Task: estimate the B2GP-PLYP-D3(BJ)//ωB97X-D3(BJ) result for the gas-phase dissociation AlHF2 → AlHF + F (remark: not checked against measurements).
Answer: D_0 6.74 eV

Q: What does rev-vdW-DF2 give for pseudomorphic Zn on Pd(100) (remark: the same calculation in r2SCAN+rVV10 missed its lab check on wetting)?
A: The ΔEf (ML 1) per atom vs. unstrained bulk metal, negative for wetting is -1.06 eV, the differential formation energy per atom of monolayer 2 (reference: unstrained bulk metal) is 0.03 eV, the differential formation energy per atom of monolayer 3 (reference: unstrained bulk metal) is 0.06 eV, the Δγ = (EML/sub − E_sub − N E_bulk)/A is -2.21 J/m^2, the monolayer binding energy per adatom, relative to atoms in vacuum, for the first ML (> 0 if bound) is 2.16 eV and the energy per film atom to move the first monolayer from on top of the substrate to just below its top layer is -0.27 eV.

Task: estimate the optB88-vdW//rev-vdW-DF2 result for the reaction chain-C6* → CCCC* + C2* on Si-terminated tetragonal WSi2(112) (chain-C6: a chain of bare carbon atoms) (remark: not checked against measurements).
Answer: surface reaction energy ΔE, each adsorbate in its own cell 1.29 eV

Q: What does r²SCAN+rVV10 give for the 180° domain wall on (21-30) in wurtzite InN (an IDB* with a kink every 2½ cells, whose step moves those kinks, at +4% biaxial strain across the polar axis) (remark: not checked against measurements; one structure has almost no gap; small changes of the gap are unreliable)?
A: The calculated energy gap (of a single domain, on the supercell's k-mesh) is 0.10 eV, the calculated energy gap (with the walls, on the supercell's k-mesh) is 0.03 eV, the valence band edge relative to the single-domain value is 0.04 eV and the CBM shift with respect to the single domain is -0.03 eV.

Task: estimate the RPBE//rev-vdW-DF2 result for CH₃CO adsorbed on Zn-precovered Ir(111) with 15.5 Zn atoms per nm² (surface cell area 1.03 nm²) (remark: the same calculation in rev-vdW-DF2 missed its lab check on clean surfaces).
Answer: E_form (ref. CH₄(g), H₂O(g), H₂(g)) 3.64 eV and adsorption energy difference from the bare surface (positive if weaker) 1.42 eV

Q: What does harmonic transition-state theory on rev-vdW-DF2 give for the reaction MoCl2* → MoCl* + Cl* on Mo(110) (remark: this method missed its lab check on barriers)?
A: The log₁₀ of the forward rate constant kf (s⁻¹) at 200 °C is 8.8, the log₁₀ of the forward rate constant kf (s⁻¹) at 300 °C is 9.5, the log₁₀ of the forward rate constant kf (s⁻¹) at 400 °C is 10.0 and the log10 of the reverse rate coefficient in s⁻¹ per surface site at 300 °C, for unit coverages of the reacting species is 9.9.

Q: What does r²SCAN+rVV10//rev-vdW-DF2 give for SiF₃ on Ni-terminated delta-Ni₂Si(100) (axes b < a < c) (remark: the same calculation in rev-vdW-DF2 missed its lab check)?
A: The E_form (ref. HF(g), SiH₄(g), H₂(g)) is -5.18 eV.

Q: What does HSE06 (partly with r²SCAN force constants) + T-matrix and Boltzmann transport give for Al on the Ga site (Al_Ga) in IGZO [R3m] (ordered host, 1×10²⁰ defects per cm³ in charge state 0) (remark: the same calculation in r2SCAN missed its lab check; the real, disordered material conducts heat much less well)?
A: The mean phonon-defect scattering rate τ⁻¹ at a frequency of 0.5 THz is 0.0025 ns⁻¹, the mean phonon-defect scattering rate τ⁻¹ at a frequency of 1 THz is 0.039 ns⁻¹, the mean phonon-defect scattering rate τ⁻¹ at a frequency of 1.5 THz is 0.20 ns⁻¹, the mean phonon-defect scattering rate τ⁻¹ at a frequency of 2 THz is 0.64 ns⁻¹, the mean phonon-defect scattering rate τ⁻¹ at a frequency of 3 THz is 5.8 ns⁻¹ and the mean phonon-defect scattering rate τ⁻¹ at a frequency of 4 THz is 4.5 ns⁻¹.

Q: What does r²SCAN-D4//ωB97X-D3(BJ) give for the gas-phase dissociative electron attachment e⁻ + BMe2Et → BMe2 + C2H5⁻ (remark: not checked against measurements)?
A: The 0 K thermochemical threshold energy is 4.32 eV.

Task: estimate the r²SCAN+rVV10 result for a free-standing (101) film of 8 cation layers cut from polar orthorhombic (Pca21) HfO2 (polar axis c, at -1.5% biaxial strain, with 1 × (OH⁻ added on the positive face and H⁺ added on the negative face) per 35 Å² cell) (remark: not checked against measurements).
Answer: ECN of cation layer 7 from the P+ surface 6.4 and ECN of cation layer 8 from the P+ surface 5.2

Q: What does rev-vdW-DF2 give for isolated germanium adatom on an unsupported 2H-WS₂ monolayer?
A: The preferred charge state when the Fermi level lies at the middle of the band gap is 0.00 e.

Task: estimate the ωB97X-D3(BJ) result for gaseous MgCl(SH) (name: chloro(sulfanyl)magnesium).
Answer: ZPVE 0.274 eV

Q: What does DFT-HSE06 give for wz-ZnO with In and compensating vacancies on 4.17% and 2.08% of the cation lattice sites, respectively (fully relaxed, single Zn₄₅In₂O₄₈ SQS, single domain) (remark: not checked against measurements)?
A: The e33 is 1.53 C/m², the e31 is -0.50 C/m², the e15 is -0.42 C/m² and the piezoelectric modulus e31,f of a laterally clamped film is -1.32 C/m².

Task: estimate the transition-state theory on r²SCAN+rVV10 (no better than guessing on published processes) result for the initial uptake of tetraisopropoxohafnium with no inhibitor on clean Mo(110) compared with amorphous SiO₂ with an OH density of 4.1 nm⁻² (10 Pa precursor partial pressure) (remark: this method missed its lab check on sticking probabilities; first steps on ideal surfaces, not a film's selectivity; one patch of a glass that a learned potential made; the slab has a lower form; this approach missed its lab check on selectivity; uptake on Mo(110) may be too high).
Answer: base-10 logarithm of the uptake rate on Mo(110) relative to SiO₂ at 150 °C 0.0, base-10 logarithm of the uptake rate on Mo(110) relative to SiO₂ at 250 °C 0.0 and base-10 logarithm of the uptake rate on Mo(110) relative to SiO₂ at 350 °C 0.0

Task: estimate the r²SCAN with HSE06 band edges result for P on the B site (P_B) in Al₇BN₈ [Cm] (atomically ordered alloy) (remark: the host's gap may be too narrow).
Answer: (2+/0) thermodynamic transition level above the valence band edge 3.44 eV, (2+/0) thermodynamic transition level below the conduction band edge 1.64 eV, (0/2−) thermodynamic transition level above the valence band edge 4.13 eV and (0/2−) thermodynamic transition level below the conduction band edge 0.96 eV

Q: What does rev-vdW-DF2 give for N diffusion into the Si-terminated NiSi₂(111) surface (starting at the energetically preferred surface site and ending at the preferred site in the first 2.58 Å below the surface, 2.0 N atoms/nm²) (remark: not checked against measurements)?
A: The overall activation energy (no ZPE) is 1.11 eV, the zero-point energy correction to the barrier is -0.01 eV and the pre-exponential factor at 300 °C is 5.7e+12 s⁻¹.